Crystal & System & Theory & Remark & Result \\
\hline
wurtzite Al$_{0.75}$Sc$_{0.25}$N doped with 8.33% Y on the cation sites & (0001) film, 0% epitaxial strain, one Al$_{32}$Sc$_{12}$Y$_4$N$_{48}$ SQS supercell, single-domain state & r2SCAN+rVV10 & not checked against measurements & C$_{11}$ 292 GPa; C$_{12}$ 149 GPa; C$_{13}$ 128 GPa; C$_{33}$ 224 GPa; C$_{44}$ 96 GPa \\
wurtzite GaN with Sc on 16.7% of the cation sites & stress-free, one quasi-random Ga40Sc8N48 cell, single domain & PBEsol & not checked against measurements & C$_{11}$ 301 GPa; C$_{12}$ 133 GPa; C$_{13}$ 111 GPa; C$_{33}$ 294 GPa; C$_{44}$ 79 GPa \\
wurtzite AlN with Sc on 50% of the cation sites, with the dopants confined to every second basal plane & stress-free, Al24Sc24N48 cell, single domain & r2SCAN & - & C$_{11}$ 279 GPa; C$_{12}$ 122 GPa; C$_{13}$ 131 GPa; C$_{33}$ 206 GPa; C$_{44}$ 74 GPa \\
wurtzite Al$_{0.67}$Sc$_{0.33}$N doped with 4.17% Y on the cation sites & 0 GPa, Al$_{30}$Sc$_{16}$Y$_2$N$_{48}$ quasirandom supercell, single configuration, one polar domain & PBEsol & not checked against measurements & C$_{11}$ 283 GPa; C$_{12}$ 149 GPa; C$_{13}$ 131 GPa; C$_{33}$ 172 GPa; C$_{44}$ 96 GPa \\
charge-compensated Al/Si co-doped polar orthorhombic Hf$_{0.5}$Zr$_{0.5}$O$_2$ (Pca2_1) with Al on 6.25% and Si on 3.12% of cation sites and vacancies on 1.56% of O sites & unstressed, one Zr$_{15}$Hf$_{14}$Al$_2$SiO$_{63}$ special quasi-random structure, single-domain, long axis labelled 1, positive 3 along the polarization relative to the fluorite parent phase & r2SCAN+rVV10 & not checked against measurements; the polar phase is strongly distorted & C$_{11}$ 300 GPa; C$_{22}$ 392 GPa; C$_{33}$ 399 GPa; C$_{23}$ 139 GPa; C$_{13}$ 93 GPa; C$_{12}$ 122 GPa \\
wurtzite Al$_{0.67}$Sc$_{0.33}$N in which Zn replaces 2.08% of the cations and O replaces 2.08% of the anions & 0 GPa, Al$_{31}$Sc$_{16}$ZnN$_{47}$O quasirandom supercell, single configuration, one polar domain & r2SCAN+rVV10 & not checked against measurements & C$_{11}$ 309 GPa; C$_{12}$ 153 GPa; C$_{13}$ 134 GPa; C$_{33}$ 196 GPa; C$_{44}$ 101 GPa \\
polar orthorhombic (Pca21) ZrO2 & (111) film at -1% biaxial strain, single domain, axis 1 the long one and 3 along the polarization as counted from fluorite & r2SCAN+rVV10 & not checked against measurements & C$_{11}$ 406 GPa; C$_{22}$ 395 GPa; C$_{33}$ 374 GPa; C$_{23}$ 130 GPa; C$_{13}$ 123 GPa; C$_{12}$ 164 GPa \\
wurtzite Al$_{0.75}$Sc$_{0.25}$N doped with 2.08% In on the cation sites & 0 GPa, Al$_{35}$Sc$_{12}$InN$_{48}$ quasirandom supercell, single configuration, one polar domain & r2SCAN+rVV10 & not checked against measurements & C$_{11}$ 328 GPa; C$_{12}$ 147 GPa; C$_{13}$ 129 GPa; C$_{33}$ 252 GPa; C$_{44}$ 103 GPa \\
Sr-Ge co-doped wurtzite AlN with 8.33% Sr and 8.33% Ge on the cation sites & 0 GPa, Al$_{40}$Sr$_4$Ge$_4$N$_{48}$ quasirandom supercell, single configuration, one polar domain & r2SCAN & not checked against measurements & C$_{11}$ 331 GPa; C$_{12}$ 124 GPa; C$_{13}$ 104 GPa; C$_{33}$ 329 GPa; C$_{44}$ 98 GPa \\
La-doped polar orthorhombic ZrO$_2$ (Pca2₁) with La on 6.25% of cation sites and charge-compensating vacancies on 1.56% of O sites & (001) film, +1% biaxial strain, Zr$_{30}$La$_2$O$_{63}$ SQS cell, single domain, axis 1 = long axis, axis 3 ∥ P (fluorite reference) & LDA & not checked against measurements & C$_{11}$ 331 GPa; C$_{22}$ 354 GPa; C$_{33}$ 336 GPa; C$_{23}$ 120 GPa; C$_{13}$ 110 GPa; C$_{12}$ 128 GPa \\
Y-doped polar orthorhombic Hf$_{0.5}$Zr$_{0.5}$O$_2$ (Pca2₁) with Y on 12.5% of cation sites and charge-compensating vacancies on 3.12% of O sites & (111) film, +2% biaxial strain, Hf$_{14}$Zr$_{14}$Y$_4$O$_{62}$ SQS cell, single domain, axis 1 = long axis, axis 3 ∥ P (fluorite reference) & r2SCAN & not checked against measurements; the polar phase is strongly distorted & C$_{11}$ 244 GPa; C$_{22}$ 358 GPa; C$_{33}$ 365 GPa; C$_{23}$ 114 GPa; C$_{13}$ 69 GPa; C$_{12}$ 91 GPa \\
polar orthorhombic (Pca21) ZrO$_2$ with Ti on 18.8% of the cation sites & unstressed, one Zr$_{26}$Ti$_6$O$_{64}$ special quasi-random structure, single-domain, long axis labelled 1, positive 3 along the polarization relative to the fluorite parent phase & r2SCAN & not checked against measurements & C$_{11}$ 180 GPa; C$_{22}$ 342 GPa; C$_{33}$ 340 GPa; C$_{23}$ 103 GPa; C$_{13}$ 30 GPa; C$_{12}$ 61 GPa \\
polar orthorhombic (Pca21) Hf0.5Zr0.5O2 with La on 6.25% of the cation sites and P on 6.25% of the cation sites & stress-free, one quasi-random Hf14Zr14La2P2O64 cell, single domain, axis 1 the long one and 3 along the polarization as counted from fluorite & r2SCAN & not checked against measurements; the polar phase is strongly distorted; a more distorted form of the stress-free polar phase is lower & C$_{11}$ 225 GPa; C$_{22}$ 295 GPa; C$_{33}$ 339 GPa; C$_{23}$ 118 GPa; C$_{13}$ 76 GPa; C$_{12}$ 116 GPa \\
Ca-Hf co-doped wurtzite GaN with 16.7% Ca and 16.7% Hf on the cation sites & (0001) film, +2% epitaxial strain, one Ga$_{32}$Ca$_8$Hf$_8$N$_{48}$ SQS supercell, single-domain state & PBEsol & not checked against measurements & C$_{11}$ 220 GPa; C$_{12}$ 106 GPa; C$_{13}$ 99 GPa; C$_{33}$ 177 GPa; C$_{44}$ 71 GPa \\
wurtzite Al$_{0.67}$Sc$_{0.33}$N doped with 8.33% La on the cation sites & (0001) film, 0% epitaxial strain, one Al$_{28}$Sc$_{16}$La$_4$N$_{48}$ SQS supercell, single-domain state & LDA & not checked against measurements & C$_{11}$ 252 GPa; C$_{12}$ 143 GPa; C$_{13}$ 128 GPa; C$_{33}$ 203 GPa; C$_{44}$ 79 GPa \\
wurtzite Al$_{0.67}$Sc$_{0.33}$N doped with 16.7% Y on the cation sites & 0 GPa, Al$_{24}$Sc$_{16}$Y$_8$N$_{48}$ quasirandom supercell, single configuration, one polar domain & LDA & not checked against measurements & C$_{11}$ 258 GPa; C$_{12}$ 161 GPa; C$_{13}$ 136 GPa; C$_{33}$ 151 GPa; C$_{44}$ 99 GPa \\